DFT results

When pyrochlore lanthanum hafnate is calculated with DD-r2SCANH with spin-orbit coupling, the DD-r2SCANH minimum direct gap minus fundamental gap is 0.00 eV.

We ran HSE06 on orthorhombic copper metavanadate (CuV₂O₆) in Cmmm, No. 65 and found that its ΔH_f is -2.01 eV per atom.

We ran r2SCAN+U on trigonal La₂WO₆ in P-3, No. 147 and found that its bulk modulus is 127 GPa.

We ran r²SCAN on tetragonal Li₂MgSiSe₄(101) surface in I-4, No. 82 and found that its surface formation energy is 0.50 J/m².